DFT results

- beta-silicon nitride (space group P6<sub>3</sub>/m), substitutional Be on the Si site, q = -2: r²SCAN Be displacement from the ideal lattice site 0.00 Å